Simulation summary

silicon by r²SCAN+rVV10 -> magnetization M 0.0 μ_B/atom
Na2Ru3Rh3B4 [P6/mmm] by DFT-r2SCAN -> magnetization M 0.3 μ_B/atom
tetragonal ReCsCl4 [P4/mmm, no. 123] by r²SCAN+rVV10 -> magnetization M 0.0 μ_B/atom
cubic PdCsF3 [Pm-3m, no. 221] by DFT-r2SCAN -> magnetization M 0.4 μ_B/atom